DFT results

We ran HSE06 hybrid DFT on HfTiNi₂Si₂ [R3m] ((0001) biaxial strain, ε = -1%) and found that its mean electron effective mass is 0.57 electron masses. When Ba₂Sb₂O₇ [C2/m] (lattice fixed to that of Ba₂As₂O₇) is calculated with DFT (PBEsol), the mean electron effective mass is 0.47 electron masses.